Computed values

A surface O atom (bonded to Si, and to B of the adsorbate; 0.3 Å below the adsorbate-free surface's top heavy atom) beside the adsorbed product of the step B-O-H* + HfCl4 → B-O-HfCl3* + HCl (earlier: BCl3 binds at O-H and loses Cl as HCl, then H2O replaces the grafted group's Cl with OH, releasing HCl (twice)) on SiO2(101) (α-cristobalite, single SiOH: 4.9 nm⁻²) (adsorbate coverage of 0.61 per nm²) was studied in r2SCAN+rVV10 (remark: the product may have lower forms), where its bond length d(O-Si) equals 1.62 angstrom and its surface–adsorbate O–B bond length equals 1.35 angstrom.